r2SCAN+rVV10//rev-vdW-DF2 gives F/IrSi(011), Si-terminated, axes b < a < c (1.57 nm² cell) (remark: not checked against measurements; the surface itself rearranges) an integral formation energy per adsorbate at 5.7 nm⁻², referred to gaseous F2 of -4.35 eV and an integral formation energy per adsorbate at 6.4 nm⁻², referred to gaseous F2 of -4.24 eV.